First-principles data

Sc2PAs in P4/mmm, no. 123, Sn_As center, substituted fraction x = 1/8; r2SCAN meta-GGA; substitution energy E_sub: 3.04 eV
BaYAgTe3 in Cmcm, As substituting for Te (3-fold site), 1 in 18; DFT-LDA (remark: doubtful: it includes the strain energy of another functional's geometry); substitution energy E_sub: 1.34 eV
ZrSc3 in C2/m, no. 12, Ti_Sc center (site 1 of 3), substituted fraction x = 1/24; r2SCAN meta-GGA; substitution energy E_sub: 0.20 eV
PdMoTa2 in P4/mmm, no. 123, Fe_Mo center, substituted fraction x = 1/8; r2SCAN meta-GGA; substitution energy E_sub: 0.85 eV